DFT results

According to r²SCAN, GeSSc2 (R-3m, #166) has a free-carrier plasma frequency of 2.92 eV, an rms band velocity at the Fermi level of 5.69 ×10⁵ m/s, a product of resistivity and mean free path of 33.9 ×10⁻¹⁶ Ω m², a smallest principal plasma frequency of 2.55 eV, a largest intraband plasma frequency of 3.09 eV and a ρλ product along the best axis of 30.5 ×10⁻¹⁶ Ω m².

According to r²SCAN, Ag3Al4Ba2Ga (P-4m2, #115) has a free-carrier plasma frequency of 4.27 eV, an rms band velocity at the Fermi level of 5.56 ×10⁵ m/s, a product of resistivity and mean free path of 15.8 ×10⁻¹⁶ Ω m², a smallest principal plasma frequency of 2.84 eV, a largest intraband plasma frequency of 4.82 eV and a ρλ product along the best axis of 12.4 ×10⁻¹⁶ Ω m².

At the r²SCAN level, HfMoZr (I4mm, #107) shows a free-carrier plasma frequency of 4.41 eV, an rms band velocity at the Fermi level of 3.71 ×10⁵ m/s, a product of resistivity and mean free path of 9.97 ×10⁻¹⁶ Ω m², a smallest principal plasma frequency of 3.45 eV, a largest intraband plasma frequency of 4.82 eV and a ρλ product along the best axis of 8.20 ×10⁻¹⁶ Ω m².

At the r²SCAN level, BiFeSc4 (C2/c, #15) shows a free-carrier plasma frequency of 1.49 eV, an rms band velocity at the Fermi level of 1.95 ×10⁵ m/s, a product of resistivity and mean free path of 46.4 ×10⁻¹⁶ Ω m², a smallest principal plasma frequency of 1.20 eV, a largest intraband plasma frequency of 1.87 eV and a ρλ product along the best axis of 31.3 ×10⁻¹⁶ Ω m².

According to r²SCAN, CuF6Sr (R-3m, #166) has a free-carrier plasma frequency of 1.69 eV, an rms band velocity at the Fermi level of 2.10 ×10⁵ m/s, a product of resistivity and mean free path of 37.0 ×10⁻¹⁶ Ω m², a smallest principal plasma frequency of 1.42 eV, a largest intraband plasma frequency of 2.13 eV and a ρλ product along the best axis of 24.6 ×10⁻¹⁶ Ω m².

According to r²SCAN, GaLa2Ni2 (P4/mbm, #127) has a free-carrier plasma frequency of 3.69 eV, an rms band velocity at the Fermi level of 3.96 ×10⁵ m/s, a product of resistivity and mean free path of 15.3 ×10⁻¹⁶ Ω m², a smallest principal plasma frequency of 3.38 eV, a largest intraband plasma frequency of 4.24 eV and a ρλ product along the best axis of 12.1 ×10⁻¹⁶ Ω m².

According to r²SCAN, In3Pt12V (P4/mmm, #123) has a free-carrier plasma frequency of 3.33 eV, an rms band velocity at the Fermi level of 3.02 ×10⁵ m/s, a product of resistivity and mean free path of 14.6 ×10⁻¹⁶ Ω m², a smallest principal plasma frequency of 2.62 eV, a largest intraband plasma frequency of 3.63 eV and a ρλ product along the best axis of 12.4 ×10⁻¹⁶ Ω m².

According to r²SCAN, VFeCoNi (Pmmm) has a free-carrier plasma frequency of 4.03 eV, an rms band velocity at the Fermi level of 4.05 ×10⁵ m/s, a product of resistivity and mean free path of 13.8 ×10⁻¹⁶ Ω m², a smallest principal plasma frequency of 3.70 eV, a largest intraband plasma frequency of 4.42 eV and a ρλ product along the best axis of 10.8 ×10⁻¹⁶ Ω m².

At the r²SCAN level, CMnMoSi2Y2 (Cm, #8) shows a free-carrier plasma frequency of 1.72 eV, an rms band velocity at the Fermi level of 2.08 ×10⁵ m/s, a product of resistivity and mean free path of 36.2 ×10⁻¹⁶ Ω m², a smallest principal plasma frequency of 1.15 eV, a largest intraband plasma frequency of 2.34 eV and a ρλ product along the best axis of 20.1 ×10⁻¹⁶ Ω m².

According to r²SCAN, AuCu4Ga3Y2 (P-4m2, #115) has a free-carrier plasma frequency of 5.31 eV, an rms band velocity at the Fermi level of 5.90 ×10⁵ m/s, a product of resistivity and mean free path of 10.8 ×10⁻¹⁶ Ω m², a smallest principal plasma frequency of 3.44 eV, a largest intraband plasma frequency of 6.04 eV and a ρλ product along the best axis of 8.45 ×10⁻¹⁶ Ω m².

At the r²SCAN level, CrNb3Ru2 (Cmmm, #65) shows a free-carrier plasma frequency of 3.81 eV, an rms band velocity at the Fermi level of 4.31 ×10⁵ m/s, a product of resistivity and mean free path of 15.8 ×10⁻¹⁶ Ω m², a smallest principal plasma frequency of 3.60 eV, a largest intraband plasma frequency of 4.05 eV and a ρλ product along the best axis of 13.7 ×10⁻¹⁶ Ω m².

At the r²SCAN level, C3Nb2Zr (Immm, #71) shows a free-carrier plasma frequency of 6.10 eV, an rms band velocity at the Fermi level of 7.47 ×10⁵ m/s, a product of resistivity and mean free path of 10.1 ×10⁻¹⁶ Ω m², a smallest principal plasma frequency of 5.53 eV, a largest intraband plasma frequency of 6.51 eV and a ρλ product along the best axis of 8.90 ×10⁻¹⁶ Ω m².

According to r²SCAN, MoSb4Ti (Cm, #8) has a free-carrier plasma frequency of 0.71 eV, an rms band velocity at the Fermi level of 2.05 ×10⁵ m/s, a product of resistivity and mean free path of 225 ×10⁻¹⁶ Ω m², a smallest principal plasma frequency of 0.60 eV, a largest intraband plasma frequency of 0.81 eV and a ρλ product along the best axis of 189 ×10⁻¹⁶ Ω m².

According to r²SCAN, Ag2MgY (Fm-3m, #225) has a free-carrier plasma frequency of 5.48 eV, an rms band velocity at the Fermi level of 6.15 ×10⁵ m/s and a product of resistivity and mean free path of 10.7 ×10⁻¹⁶ Ω m².

At the r²SCAN level, GePt3Sr3 (C2/m, #12) shows a free-carrier plasma frequency of 2.80 eV, an rms band velocity at the Fermi level of 4.59 ×10⁵ m/s, a product of resistivity and mean free path of 30.6 ×10⁻¹⁶ Ω m², a smallest principal plasma frequency of 2.02 eV, a largest intraband plasma frequency of 3.57 eV and a ρλ product along the best axis of 20.7 ×10⁻¹⁶ Ω m².

According to r²SCAN, Cu4Si4YZr2 (Immm, #71) has a free-carrier plasma frequency of 3.08 eV, an rms band velocity at the Fermi level of 3.70 ×10⁵ m/s, a product of resistivity and mean free path of 21.5 ×10⁻¹⁶ Ω m², a smallest principal plasma frequency of 2.45 eV, a largest intraband plasma frequency of 3.54 eV and a ρλ product along the best axis of 15.2 ×10⁻¹⁶ Ω m².

At the r²SCAN level, Ti4Ni2Ga5 (P2/m) shows a free-carrier plasma frequency of 2.57 eV, an rms band velocity at the Fermi level of 2.96 ×10⁵ m/s, a product of resistivity and mean free path of 24.0 ×10⁻¹⁶ Ω m², a smallest principal plasma frequency of 1.73 eV, a largest intraband plasma frequency of 3.59 eV and a ρλ product along the best axis of 13.0 ×10⁻¹⁶ Ω m².

At the r²SCAN level, AgAs3Ca2Pd4 (P-4m2, #115) shows a free-carrier plasma frequency of 4.04 eV, an rms band velocity at the Fermi level of 4.87 ×10⁵ m/s, a product of resistivity and mean free path of 15.2 ×10⁻¹⁶ Ω m², a smallest principal plasma frequency of 3.80 eV, a largest intraband plasma frequency of 4.16 eV and a ρλ product along the best axis of 14.4 ×10⁻¹⁶ Ω m².

At the r²SCAN level, AuCa2Pt (Fm-3m, #225) shows a free-carrier plasma frequency of 5.85 eV, an rms band velocity at the Fermi level of 7.29 ×10⁵ m/s and a product of resistivity and mean free path of 11.8 ×10⁻¹⁶ Ω m².

At the r²SCAN level, BCuIr2Y (P4/mmm, #123) shows a free-carrier plasma frequency of 3.82 eV, an rms band velocity at the Fermi level of 7.49 ×10⁵ m/s, a product of resistivity and mean free path of 25.8 ×10⁻¹⁶ Ω m², a smallest principal plasma frequency of 3.24 eV, a largest intraband plasma frequency of 4.78 eV and a ρλ product along the best axis of 17.2 ×10⁻¹⁶ Ω m².

At the r²SCAN level, ErInPt (P-62m, #189) shows a free-carrier plasma frequency of 3.93 eV, an rms band velocity at the Fermi level of 4.00 ×10⁵ m/s, a product of resistivity and mean free path of 15.6 ×10⁻¹⁶ Ω m², a smallest principal plasma frequency of 3.16 eV, a largest intraband plasma frequency of 5.14 eV and a ρλ product along the best axis of 9.30 ×10⁻¹⁶ Ω m².

At the r2SCAN+rVV10 level, AsLa6P2Se3 (C2/m, #12) shows a free-carrier plasma frequency of 3.71 eV, an rms band velocity at the Fermi level of 6.14 ×10⁵ m/s, a product of resistivity and mean free path of 22.8 ×10⁻¹⁶ Ω m², a smallest principal plasma frequency of 3.50 eV, a largest intraband plasma frequency of 3.84 eV and a ρλ product along the best axis of 21.9 ×10⁻¹⁶ Ω m².

According to r²SCAN, AgLaY (Cmcm, #63) has a free-carrier plasma frequency of 3.23 eV, an rms band velocity at the Fermi level of 3.62 ×10⁵ m/s, a product of resistivity and mean free path of 18.0 ×10⁻¹⁶ Ω m², a smallest principal plasma frequency of 2.35 eV, a largest intraband plasma frequency of 4.02 eV and a ρλ product along the best axis of 11.4 ×10⁻¹⁶ Ω m².

At the r²SCAN level, LaNi4P2 (P42/mnm, #136) shows a free-carrier plasma frequency of 2.62 eV, an rms band velocity at the Fermi level of 2.05 ×10⁵ m/s, a product of resistivity and mean free path of 16.7 ×10⁻¹⁶ Ω m², a smallest principal plasma frequency of 2.44 eV, a largest intraband plasma frequency of 2.95 eV and a ρλ product along the best axis of 15.3 ×10⁻¹⁶ Ω m².